Simulation summary

crystal & symmetry & lab value & functional & calculated band gap [eV] \\
\hline
intermetallic Ba$_{4}$AgIn & No. 123 & - & HSE06 & 0.00 \\
gallium sulfide (Ga$_{2}$S$_{3}$) & No. 109 & Ga2S3 (Cc): band gap = 3.4 eV & DD-RSH-CAM & 4.40 \\